Crystal & Space group & System & Method & Remark & Result \\
\hline
S vacancy near the interface of amorphous SiO$_{2}$ on one-layer MoS$_{2}$ & - & depth 1.5 Å in the MoS$_{2}$ monolayer from interface 2, 3 Mo neighbours & HISS & one site in one model; a nearby site is lower; the defect moves or rebonds away from this site; not converged with the cell's size; a broken-symmetry spin state; the same calculation in HSE06 missed its lab check & E(0/-1) − E$_{v}$, 1L-MoS$_{2}$ 1.17 eV; E(-1/-2) − E$_{v}$, 1L-MoS$_{2}$ 2.07 eV \\
formation of cyclo[CCH$_{2}$CCHCHCHCHCH]* and H* from cyclo[CCH$_{2}$CHCHCHCHCHCH]* on the Si termination of PtSi(011) (lattice constants b < a < c) & - & - & RPBE//rev-vdW-DF2 & - & activation energy from the adsorbed reactant 1.51 eV \\
metal-insulator-metal stack (amorphous ZrO$_{2}$, TiN(001) electrodes, O excess of 5.2 atoms/nm²) & - & O atom (bonded to 1 Ti at 1.77 Å and 1 Zr at 2.01 Å with an angle of 137°; 2.0 Å into the amorphous ZrO2 from the electrode's outer plane) in a stack & r2SCAN ΔSCF & atoms' shifts narrowly missed their lab check; one small model of the interface; the oxide's binding energies are probably too high & O 1s XPS peak position in binding energy (E$_{F}$ = 0, calibrated to one measured peak) 529.69 eV \\
abstraction reaction TiCl$_{4}$ + SiH$_{3}$ → TiCl$_{3}$ + SiH$_{3}$Cl in the gas phase & - & - & collision theory for hard spheres 5 Å across & not checked against measurements; no saddle was found, and the real rate may be far lower & decadic logarithm of an upper limit on the reaction rate constant in cm³ per molecule per second at 100 °C in the high-pressure limit -9.4; decadic logarithm of an upper limit on the reaction rate constant in cm³ per molecule per second at 200 °C in the high-pressure limit -9.3; decadic logarithm of an upper limit on the reaction rate constant in cm³ per molecule per second at 300 °C in the high-pressure limit -9.3; decadic logarithm of an upper limit on the reaction rate constant in cm³ per molecule per second at 400 °C in the high-pressure limit -9.2 \\
low-density a-InGaZnO$_{4}$ (ρ = 5.24 g/cm³) & - & O atom (bonded to 1 In and 2 Ga; 3.87 Å from the defect) at an O vacancy holding two H (charge +2; as one H on metal and a hydroxyl; the missing O was bonded to 2 In and 2 Zn; nearest metals Zn at 1.9 Å, Zn at 2.0 Å, In at 2.3 Å, In at 2.7 Å and Ga at 3.5 Å) & HSE06 on r2SCAN geometries & such values missed their lab check; a learned potential made the glass & ¹⁷O NMR quadrupolar coupling parameter C_Q 4.47 MHz \\
gaseous SiH(NEt2)2 & - & name: bis(diethylamido)hydridosilicon & binary-encounter-Bethe (BEB) theory on Hartree-Fock orbitals with an ωB97M-V threshold & not checked against measurements & total ionization cross section at an incident electron energy of 50 eV 27.3 Å²; total ionization cross section at an incident electron energy of 70 eV 29.0 Å²; total ionization cross section at an incident electron energy of 100 eV 28.2 Å²; total ionization cross section at an incident electron energy of 200 eV 22.3 Å²; total ionization cross section at an incident electron energy of 500 eV 13.0 Å²; total ionization cross section at an incident electron energy of 1000 eV 7.88 Å² \\
clean Si(100)-p(2×2) with buckled dimers & - & surface Si atom (bonded to 3 Si, and to S of the adsorbate; 0.2 Å below the adsorbate-free surface's top heavy atom) beside reacted H2S (split into SH (on Si) and H (on Si)), adsorbed at a surface density of 0.85 × 10¹⁴ per cm² & r2SCAN ΔSCF on r2SCAN+rVV10 geometries & its lab check passed, but had no case like this; other products may be lower & Si 2p3/2 core-level binding energy (CLBE, from the surface's pre-adsorption vacuum level, aligned to one measured peak) 104.56 eV; Si 2p3/2 binding energy shift relative to the substrate peak 0.31 eV; initial-state term of ΔE$_{B}$(Si 2p3/2) relative to the substrate line 0.21 eV; ΔBE_final(Si 2p3/2) vs. substrate peak 0.10 eV \\
a free-standing (011) film of 8 cation layers cut from polar orthorhombic (Pca21) ZrO2 & - & polar axis c, with 3 H2O taken up on each face per 38 Å² cell & one-shot HSE06 on r2SCAN+rVV10 orbitals and geometries & not checked against measurements; sensitive to the arrangement of H; the k-mesh can miss a band edge & E$_{vac}$ − E$_{CBM}$(bulk) at the positive polar face 0.81 eV; electron affinity (EA) based on the bulk conduction band edge, on the face with negative polarisation charge 2.86 eV \\
the first transition state in the aqueous cleavage of the Si-N bond of Si(NH2)3-NHSiH3 (a cluster model of silicon nitride) by water & - & 3 further explicit waters, in pure water, associative path; at this point: Si-O forms & B3LYP-D4/C-PCM & - & Si–N(leaving group) distance 1.733 Å; abs(ν$_{imag}$) 107 1/cm; r(Si–O, forming) 2.645 Å; forming bond–leaving group bond angle 176 deg \\
GaN & F-43m & As on Ga's site at the intrinsic stacking fault on (111), charge 0 & HSE06 on r2SCAN geometries & not checked against measurements; a lower structure may be missing & E$_{seg}$ at the site nearest the fault plane, negative for binding -0.174 eV; segregation energy at the lowest-energy site near the fault (negative = bound) -0.231 eV \\
amorphous form of Ga$_{2}$O$_{3}$ & - & H atom (neighbours Ga at 1.65 Å (which has 4 O), Ga at 1.93 Å (4 O); nearest O at 2.42 and 2.64 Å) at an O vacancy holding one H (charge +1; as H on metal; the missing O was bonded to 3 Ga; nearest metals Ga at 1.8 Å, Ga at 2.0 Å, Ga at 2.9 Å, Ga at 3.0 Å and Ga at 3.4 Å) & HSE06 on r2SCAN geometries & such values missed their lab check, which had only other elements; a learned potential made the glass & nuclear quadrupole coupling constant C_Q of ²H 0.051 MHz; EFG tensor asymmetry 0.58 \\
reaction N2* → 2 N* on Si-terminated TiSi(210) (axes b < c < a) & - & - & harmonic transition-state theory on r2SCAN+rVV10//rev-vdW-DF2 & the same calculation in rev-vdW-DF2 missed its lab check on barriers & decadic logarithm of the forward rate coefficient in s⁻¹ at 200 °C 2.4; decadic logarithm of the forward rate coefficient in s⁻¹ at 300 °C 3.9; decadic logarithm of the forward rate coefficient in s⁻¹ at 400 °C 5.0; lg(k$_{rev}$/s⁻¹) at 300 °C, site-normalised, unit coverages -11.1; log10 of the fraction of gas-phase collisions with the surface that lead to reaction at 300 °C -5.5 \\
decomposition of adsorbed Hf(NH$_{2}$)Cl to adsorbed HfCl and adsorbed NH$_{2}$ on Hf/N-terminated HfN(100) & - & - & harmonic transition-state theory on rev-vdW-DF2 & this method missed its lab check on barriers; the program warned about an electronic state & decadic logarithm of the forward rate coefficient in s⁻¹ at 200 °C -3.8; decadic logarithm of the forward rate coefficient in s⁻¹ at 300 °C -0.9; decadic logarithm of the forward rate coefficient in s⁻¹ at 400 °C 1.2; lg(k$_{rev}$/s⁻¹) at 300 °C, site-normalised, unit coverages 12.2 \\
bare (110) face of RuAl & - & C atom (bonded to 2 H, C and Ga) of intact adsorbed GaEt3, adsorbed at a surface density of 1.00 × 10¹⁴ per cm² & r2SCAN ΔSCF on r2SCAN+rVV10 geometries & not checked against measurements; partly dissociated, with a bond stretched by over 18%; at best metastable, as a reacted form is lower & core-level C 1s binding-energy shift (relative to C bonded to 2 H, C and Ga in gaseous GaEt3, after adding the adsorbate-free surface's work function) -1.05 eV; initial-state part of the C 1s shift (relative to C bonded to 2 H, C and Ga in gaseous GaEt3, after adding the adsorbate-free surface's work function) 0.98 eV; final-state (screening) part of the C 1s shift (relative to C bonded to 2 H, C and Ga in gaseous GaEt3, after adding the adsorbate-free surface's work function) -2.03 eV \\
amorphous mixed oxide of indium, gallium and zinc in the atomic proportions 1:3:2 & - & Ga atom (neighbours O at 1.82, 1.87 and 1.90 Å; H at 1.73 Å; nearest metal Ga at 2.59 Å; 1.63 Å from the defect) at an O vacancy holding one H (charge 0; as H on metal; the missing O was bonded to 2 Ga and 1 Zn; nearest metals Ga at 1.6 Å, Ga at 1.9 Å, Zn at 2.2 Å, Ga at 3.2 Å and Ga at 3.3 Å) & DFT (r2SCAN) & not checked against measurements; a learned potential made the glass; this method's Ga and In couplings were 30 to 70% too small in two measured radicals; the isotropic part lacks core polarization; this form is never the stable one in HSE06 & ⁶⁹Ga isotropic HFC constant 140 MHz; smallest-magnitude principal value of the ⁶⁹Ga hyperfine tensor 110 MHz; ⁶⁹Ga hyperfine principal value (intermediate in magnitude) 113 MHz; principal value of A(⁶⁹Ga) with the largest magnitude 196 MHz \\
LaRh$_{3}$Ga$_{2}$ & P6/mmm & - & DFT (r2SCAN) & - & unit-cell parameter a 5.649 Å; cell parameter along the c axis 3.797 Å \\